First-principles data

## InGaZnO$_{4}$ in a low-density amorphous state at 5.24 g/cm³, O atom (bonded to 1 In and 2 Ga; 3.28 Å from the defect) at an O vacancy holding one H (charge +1; as H on metal; the missing O was bonded to 1 In, 1 Ga and 1 Zn; nearest metals In at 2.1 Å, Zn at 2.4 Å, Ga at 3.3 Å, In at 3.5 Å and Zn at 3.7 Å)
r²SCAN results
remark: such values missed their lab check; a learned potential made the glass; includes a lasting rearrangement of the glass
¹⁷O C_Q: 6.05 MHz
quadrupole asymmetry parameter η: 0.28

## glassy In$_{2}$O$_{3}$, O atom (bonded to 4 In at 2.10 to 2.27 Å), quenched structure 2, no defects
HSE06 on r²SCAN geometries results
remark: such values missed their lab check; a learned potential made the glass
¹⁷O C_Q: 1.63 MHz

## amorphous In-Ga-Zn-O (In:Ga:Zn = 3:1:2), O atom (bonded to 3 In and 1 Ga at 1.90 to 2.38 Å), quenched structure 2, no defects
r²SCAN with semicore states results
remark: such values missed their lab check; a learned potential made the glass; the sign means little, as η is near 1
¹⁷O C_Q: -3.24 MHz

## amorphous oxide of In and Ga in the atomic ratio 1:1, O atom (bonded to 2 In and 1 Ga; 2.76 Å from the defect) at interstitial H (charge +1; as a hydroxyl; nearest metals In at 2.7 Å, In at 2.7 Å, In at 2.7 Å, Ga at 3.0 Å and In at 3.3 Å)
r²SCAN results
remark: such values missed their lab check; a learned potential made the glass
¹⁷O C_Q: -3.07 MHz
quadrupole asymmetry parameter η: 0.81